First-principles data

According to optB88-vdW on rev-vdW-DF2 geometries, an ordered monolayer of the phosphonic acid C2H7O3P (R-PO(OH)2 → RPO3H* + ½ H2, R = ethyl) on clean copper (100) surface (4.51 molecules/nm², 2 per cell) (remark: not checked against measurements; noisy by about 0.05 eV) has a work function of the uncoated surface of 4.83 eV.